DFT-PBEsol run on orthorhombic PbCsBr3, ε_biax = +2.4% in the (001) plane finished: lattice constant a = 9.910 Å, lattice constant b = 4.651 Å, lattice constant c = 16.32 Å, density = 5.120 g/cm³, mean distance to the nearest neighbour = 3.100 Å, shortest distance from Br to its first shell of neighbours = 2.854 Å; vs expt.: PbCsBr3 (perovskite, Pnma): a = 5.874 Å (on the paper's own axes); unstrained PbCsBr3 (orthorhombic, Pnma): density = 4.87 g/cm³ (300 K)
DFT-PBEsol run on Pb2BiNbO6 [P4/mmm] finished: lowest optical phonon at the zone centre (negative if imaginary) = -218.7 cm⁻¹
DFT-PBEsol run on Ga5AlN6 [P3m1], -1% biaxial strain in the (0001) plane finished: hole mass (harmonic mean over directions) = 0.526 m_e, energy relative to the unstrained cell = 3.066 meV/atom, mean in-plane stress, positive in tension = -4.488 GPa
DFT-PBEsol run on HfTa2WC4 [R3m], -3% biaxial strain in the (0001) plane, other dimensions held finished: density of states within about 0.4 eV of the Fermi level = 0.288 states/eV per atom, energy relative to the unstrained cell = 53.43 meV/atom, mean in-plane stress, positive in tension = -27.21 GPa